Simulation summary

crystal	symmetry	method	result
K<sub>2</sub>Mn<sub>7</sub>Fe<sub>4</sub>O<sub>20</sub>(OH)<sub>2</sub>	P1, no. 1	r2SCAN+U	magnetization M 0.30 μB/atom
CoFeO<sub>3</sub>	R3c, no. 161	r2SCANh	maximum atomic magnetic moment μ<sub>max</sub> 3.87 Bohr magnetons; J<sub>s</sub> 0.00 T; E(lowest non-FM order) − E(FM) -152 meV per magnetic atom